Simulation summary

aqueous Si(OSiH₃)₂(OH)-OSiH₃ + H₃PO₄ + H₃O⁺ reaction (Si–O cleavage, SiO₂ cluster model), 3 further explicit waters, etchant at 1 mol/L, its parts already together, associative path by LC-ωPBE-D3(BJ)/SMD//B3LYP-D4 (remark: this method missed its lab check; the change with temperature is unreliable) → log₁₀(k_TST/s⁻¹) per bond (80 °C, [preassociated etchant] = 1 M) -0.1, log₁₀(k_TST/s⁻¹) per bond (160 °C, [preassociated etchant] = 1 M) 0.1
interstitial B at the Σ5 (310)[001] symmetric tilt grain boundary in CsCl-type NiAl, one B atom per 0.52 nm² of boundary, pulled along its normal at 0 K with the lateral lattice held, 112-site bicrystal 5.7 Å across at its narrowest with boundaries 13 Å apart, strain counted from the clean bicrystal's length by r2SCAN → bond length of the Ni–Ni neighbors most stretched under load at peak stress 3.42 Å, radius of the largest void, to the nearest nucleus, at the highest stress 2.3 Å, maximum transverse slip between neighbouring atoms at the ideal strength point 0.3 Å